Simulation summary

r²SCAN gives the F_O defect in amorphous InGaZnO4 with a low mass density of 5.24 g cm⁻³ (O site originally coordinated by Ga (1.91 Å), Zn (1.95 Å) and In (2.17 Å)) (remark: a learned potential made the glass; not checked against measurements; one site in one model) a reaction energy of filling the O vacancy (negative if favourable) (from ½F2, charge 0 when empty and +1 when filled, Fermi level at the conduction band minimum) of -4.52 eV and a reaction energy of filling the O vacancy (negative if favourable) (from ½F2, charge +2 when empty and +1 when filled, Fermi level at the conduction band minimum) of -5.05 eV.